Compound	Symmetry	Case	Functional	Defect formation energy [eV]
InAs	-	neutral vacant arsenic site, supercell size: 32 atoms, chemical potential limit: In-rich	PBEsol	2.20
BaAgAs	P6$_{3}$/mmc, No. 194	neutral vacant barium site, supercell size: 24 atoms, reference: pure elements	r2SCAN	4.42